Computed values

Crystal  Space group  System  Functional  Remark  Result  experiment
Au2Ag2Pd  Pmmm  (1+1) SL  EAM (force field)  -  Hill-averaged shear modulus GH 36.39 GPa; Hill-averaged Young's modulus 100.9 GPa; Poisson's ratio (Hill) 0.386; longitudinal wave velocity of the polycrystalline aggregate 3.668 km/s; S-wave velocity of the polycrystalline material 1.582 km/s; Debye temperature from elastic wave velocities 209.6 K  -
Pt2SrGe  R-3m  -  rev-vdW-DF2  -  mean density of states in a window of roughly ±0.4 eV centred on EF 0.438 states/eV per atom  -
tetragonal BaO2  I4/mmm  -  HSE  -  volumetric mass density 5.667 g/cm^3; lattice parameter a 7.843 Å; b 3.804 Å; lattice angle β of the conventional cell 119.0 degrees; average distance d_avg from Ba to the 8 nearest atoms 2.765 Å  density = 5.43 g/cm³ (tetragonal), a = 5.351 Å (tetragonal)
LaAgCdP2  P3m1  -  BEEF-vdW  -  mean atomic volume 23.1 Å³/atom  -
Bi2Zn2Ba  I4/mmm  -  GGA-PBEsol  -  mean density of states in a window of roughly ±0.4 eV centred on EF 0.267 states/eV per atom  -
Sr4GeSi3  Pmm2  -  GGA-PBEsol  -  mean density of states in a window of roughly ±0.4 eV centred on EF 0.416 states/eV per atom  -
hexagonal GaN  -  -  GGA-PBEsol  doubtful: two programs disagree under PBEsol  hole effective mass mh* harmonically averaged over directions 0.407 m_e  hole mass = 0.8 m_e (hexagonal, 300 K)
Pd2Pt2Mo  C2/m  -  r²SCAN  -  calculated energy band gap 0.00 eV  -
AgRu4MoNbTi  P4mm  (2+2) SL  GGA-PBEsol  -  mean density of states in a window of roughly ±0.4 eV centred on EF 0.580 states/eV per atom  -
Fe3N  P6322  -  MACE-MPA-0 (machine-learned potential)  -  ΔEf -0.08 eV atom⁻¹  -
ScCd2N  R-3m  -  PET-MAD-S 1.6 (machine-learned potential)  -  c44 41.62 GPa; highest phonon frequency at q = 0 for the cell used in the calculation 353.7 cm⁻¹; Poisson's ratio (Hill) 0.322; longitudinal wave velocity of the polycrystalline aggregate 4.430 km/s; S-wave velocity of the polycrystalline material 2.271 km/s; Debye temperature from elastic wave velocities 288.0 K  -
PtTi2  I4/mmm  -  LAK  -  mean density of states in a window of roughly ±0.4 eV centred on EF 0.593 states/eV per atom  -
PtIrCe2Si2  Imm2  (1+1) SL  PET-OMat-S (machine-learned potential)  -  K0 120 GPa  -
AuBaP  I-4m2  -  r²SCAN  -  volumetric mass density 7.834 g/cm^3; average distance from each atom to its closest neighbor 2.770 Å; lattice parameter a 4.514 Å; length of lattice vector c 15.20 Å; average distance d_avg from Ba to the 12 nearest atoms 3.421 Å  -
scheelite-type WBaO4  I41/a  -  GGA-PBEsol  doubtful  hole effective mass mh* harmonically averaged over directions 2.914 m_e  -
ZrSnO4  Cmmm  1 + 1 superlattice  HSE  -  average distance d_avg from Zr to the 6 nearest atoms 2.093 Å  -